Q: What does LAK on r2SCAN geometries give for a Zn atom (bonded to 4 O at 1.95 to 2.02 Å) in amorphous oxide of In and Zn in the atomic ratio 1:1 (pristine, quenched model 2) (remark: such values missed their lab check; a learned potential made the glass; the sign means little, as η is near 1)?
A: The quadrupole coupling C_Q of ⁶⁷Zn is -14.6 MHz.

Task: estimate the DFT-PBEsol result for the planar fault in OsAl (CsCl prototype, starting configuration 1/2[1 -1 1](1 1 0) APB, resulting shift ≈ [0.65 -0.65 0.5]) (remark: not checked against measurements; it slid to another displacement vector as it relaxed).
Answer: antiphase boundary energy 0.306 J/m²

Q: What does HSE06 on r2SCAN geometries give for an O atom (bonded to 2 Ga and 1 Zn; 2.88 Å from the defect) at an O vacancy (charge +2; the missing O was bonded to 3 In and 1 Ga; nearest metals In at 2.2 Å, Ga at 2.4 Å, In at 2.4 Å, In at 2.6 Å and Ga at 3.4 Å) in non-crystalline InGaZnO4 (remark: such values missed their lab check; a learned potential made the glass)?
A: The quadrupole coupling C_Q of ¹⁷O is 5.67 MHz.

Q: What does RPBE give for N dopant at the coincident-lattice interphase boundary between Cu(111) and body-centred cubic Ta(110) (one impurity atom per 0.78 nm², near-coincidence match of 14:10 surface cells, in-plane rotation 10.2°, misfit accommodated by straining the tantalum 3.1% and -2.7%) (remark: the same calculation in r2SCAN missed its lab check; an idealized interface, with no sites tried inside the Ta; the conductor would break within itself first)?
A: The Rice-Wang change in the work of separation per solute atom (negative if embrittling) (solute on the Ta fracture surface) is -0.70 eV.

Task: estimate the r2SCAN+rVV10 result for Ni at an interstitial site in GaSb.
Answer: Bader charge of the Ni atom (defect charge 0) -0.13 e

Q: What does HSE06 on r2SCAN geometries give for an O atom (bonded to 4 In; 3.49 Å from the defect) at an O vacancy (charge +2; the missing O was bonded to 3 In and 1 Zn; nearest metals Zn at 2.3 Å, In at 2.3 Å, In at 2.4 Å, In at 2.7 Å and Zn at 3.1 Å) in a-InGaZnO (In:Ga:Zn = 10:1:1) (remark: such values missed their lab check; a learned potential made the glass)?
A: The quadrupole coupling C_Q of ¹⁷O is 0.84 MHz.

Q: What does r2SCAN+rVV10 give for CoCp(CO)2 adsorbed on Si0.5Ge0.5(100)-(2×1), with one Cl on each dimer atom (molecularly adsorbed at 0.82 per nm²) (remark: one random arrangement of the alloy)?
A: The deformation energy of the surface is 0.00 eV, the deformation energy of the adsorbate is 0.00 eV, the interaction energy of the deformed adsorbate and surface is -0.46 eV and the nonlocal dispersion term of the adsorption energy is -0.30 eV.

Task: estimate the DFT-r2SCAN result for Ti at the Σ5 (310)[001] symmetric tilt grain boundary in fcc Rh (one solute atom per 0.91 nm²) (remark: only its sign was checked against measurements).
Answer: Rice-Wang change in the work of separation per solute atom (negative if embrittling) (solute at its most stable site on either fracture surface) -0.16 eV and change in the work of separation per area (solute at its most stable site on either fracture surface) -0.03 J/m²

Task: estimate the optB88-vdW//rev-vdW-DF2 result for an adlayer of TiCp on Al-terminated γ-TiAl(110) (slab cell with a surface area of 1.83 nm²) (remark: not checked against measurements; at best metastable in rev-vdW-DF2; a forced packing, past saturation).
Answer: mean formation energy per adsorbate (4.9 per nm², against Ti(s), CH4(g) and H2(g)) 4.70 eV

Task: estimate the DFT-r2SCAN result for an O vacancy holding one H in amorphous In-Ga-Zn oxide (In:Ga:Zn = 2:3:1) (charge 0, with H bonded to Ga at 1.84 Å, In at 2.03 Å, and 2.48 Å from the nearest O) (remark: a learned potential made the glass).
Answer: Bader charge of H -0.43 e

Q: What does HSE06 on r2SCAN+rVV10 geometries give for the nonpolar Pbcn phase of HfO2 with 6.25% cation-site Al and 3.12% anion-site F substitution (fully relaxed, single Hf30Al2O62F2 SQS) (remark: not checked against measurements)?
A: The calculated band gap (counting any defect levels) is 6.43 eV.

Q: What does DFT-r2SCAN give for Y-substituted polar orthorhombic Hf0.5Zr0.5O2 with Y on 6.25% of cation sites and 1.56% of the O sites vacant to compensate it (ε = +3% (biaxial), (111) film, Hf15Zr15Y2O63 SQS supercell, uniform P reversal, oxygen moving across the cation planes via a Pbcm structure) (remark: the same calculation in r2SCAN+rVV10 missed its lab check; real films switch at far lower fields)?
A: The intrinsic coercive field from the path's steepest slope (forward) is 19.2 MV/cm and the intrinsic coercive field from the path's steepest slope (backward) is 17.8 MV/cm.

Task: estimate the DFT (LDA) result for wurtzite GaN with 16.7% Y on the cation sublattice ((0001) thin film under +2% biaxial strain, one quasirandom Ga40Y8N48 supercell, monodomain state) (remark: not checked against measurements).
Answer: elastic constant C11 269 GPa, elastic constant C12 117 GPa, elastic constant C13 108 GPa, elastic constant C33 256 GPa and elastic constant C44 82 GPa

Q: What does B3LYP-D4/C-PCM give for the transition state in the aqueous cleavage of the Si-O bond of Si(CH3)3-OSiH3 (a cluster model of a low-k organosilicate) by HF with H3O⁺ (3 further explicit waters, etchant at 1 mol/L, its parts already together, direct path with no adduct; at this point: Si-F forms, Si-O breaks and 3 H transfers)?
A: The Si-O distance (bond to the leaving group) is 1.906 Å, the magnitude of the imaginary frequency is 252 cm-1, the Si-F distance (forming bond) is 2.201 Å and the angle between the forming bond and the bond to the leaving group is 179 degrees.

Q: What does RPBE on rescaled rev-vdW-DF2 geometries give for Cl in place of one Si atom 0.6 Å below the Si-terminated C54-TiSi2(111) surface (axes a < b < c, Cl relaxes off the site) (remark: the same calculation in rev-vdW-DF2 missed its lab check on pure metals; the clean surface is partly reconstructed)?
A: The substitution energy (Cl taken from gaseous HCl minus ½ H2, Si returned to solid Si) is -0.24 eV and the segregation energy (from the like site 4.4 Å deep, negative if this site is favored) is -2.92 eV.

Task: estimate the r2SCAN-D4//ωB97X-D3(BJ) result for gaseous RhI(CO)2 (name: dicarbonyliodorhodium) (remark: not checked against measurements; probably a little low, as the bonds to iodine come out too short).
Answer: vertical electron affinity 1.94 eV and anion vertical detachment energy 2.82 eV

Q: What does transition-state theory on r2SCAN+rVV10 give for one HF molecule in OSG (SiCOH) with a Si-CH2-Si to Si-O-Si ratio of 1:3 (Si32C16O48H32 cell) (diffusion bottleneck of a single cell, in an Si7O7 ring, centered 2.42 Å from the closest atom of the guest-free glass, closest contact d(H–O) = 1.59 Å) (remark: not checked against measurements; the glass is a bond-switching model; uncertain by an order of magnitude or more; a real film may be far more permeable)?
A: The log10 of the permeability in mol/(m s Pa) (that cell's, dilute gas, 200 °C) is -13.4 and the log10 of the permeability in mol/(m s Pa) (that cell's, dilute gas, 400 °C) is -13.9.

Task: estimate the r2SCAN+rVV10 result for wurtzite AlN with Y on 33.3% of the cation sites (stress-free, one quasi-random Al32Y16N48 cell, lowest unconstrained path found for polarization reversal in 48 formula units).
Answer: volume per cation site (at the transition state) 25.47 Å³, c/a ratio (at the transition state) 1.568 and calculated band gap (at the transition state) 3.11 eV

Task: estimate the scalar-relativistic LDA result for an isolated Ni⁰–Zn⁰ atom pair (lowest-lying state found, measured from the free-atom dissociation limit) (remark: not checked against measurements).
Answer: interaction energy (2 Å apart) -1.063 eV and interaction energy (2.2 Å apart) -1.199 eV

Task: estimate the DFT-HSE06 result for interstitial B in zinc-blende AlP [F-43m] (with the pure elements as reservoirs) (remark: a lower state may be missing; not checked against measurements).
Answer: formation energy with Fermi level in mid gap 4.07 eV, most stable charge with Fermi level in mid gap 1 e, formation energy with Fermi level at valence band top (charge +3) 1.82 eV, formation energy with Fermi level at valence band top (charge +2) 2.31 eV, formation energy with Fermi level at valence band top (charge +1) 2.92 eV and formation energy with Fermi level at valence band top (charge 0) 4.68 eV

Q: What does transition-state theory on r2SCAN+rVV10 give for the reaction Hf(MeCp)2Me(OMe) → Hf(MeCp)2Me* + OMe* (Hf(MeCp)2Me(OMe) = methoxo(methyl)bis(methylcyclopentadienyl)hafnium) on TiN(100) (clean surface) (lateral cell area 1.16 nm², under 10 Pa of gas) (remark: this method missed its lab check on sticking probabilities; with estimated vibrations)?
A: The log10 of the prefactor of the reaction from the adsorbed state in s⁻¹ (250 °C) is 12.5 and the log10 of the rate constant of the reaction from the adsorbed state in s⁻¹ (250 °C) is 3.1.

Task: estimate the r2SCAN+rVV10 result for a Si dangling bond backed by three C near the nitrided SiO2/4H-SiC interface on the polar faces (0.7 Å into the 4H-SiC from interface 1, the Si face, (0001), of 4H-SiC against nitrided SiO2, total charge 0, reaction: Si• + HF → Si-F + H) (remark: one path at one site in one model; the reactants have a lower arrangement; not checked against measurements).
Answer: energy of the initial state relative to the neutral dangling bond alone and HF in the gas -0.20 eV

Task: estimate the r2SCAN with spin–orbit coupling + Boltzmann transport with a constant mean free path result for orthorhombic Mo2NiB2 (crystal structure from r²SCAN, cell edges a, b, c in order of increasing length) (remark: the same calculation in r2SCAN missed its lab check).
Answer: ordinary weak-field Hall coefficient at 295 K (negative if electron-like) (field along a) 2.60 ×10⁻¹⁰ m³/C, ordinary weak-field Hall coefficient at 295 K (negative if electron-like) (field along b) -5.07 ×10⁻¹⁰ m³/C, ordinary weak-field Hall coefficient at 295 K (negative if electron-like) (field along c) 3.49 ×10⁻¹⁰ m³/C and ordinary weak-field Hall coefficient at 295 K (negative if electron-like) (averaged over directions) 0.339 ×10⁻¹⁰ m³/C

Task: estimate the DD-PBE0 on HSE06 geometries result for a pair made of an O interstitial and a P substitutional on Si in alpha-quartz SiO2 (charge 0, spin 1/2, about C2 symmetry, nucleus: P with 5 O at 1.57 to 1.65 Å, part of the defect, 1.57 Å from the atom with the most spin).
Answer: net spin on the atom (in its Voronoi cell) -0.024 electrons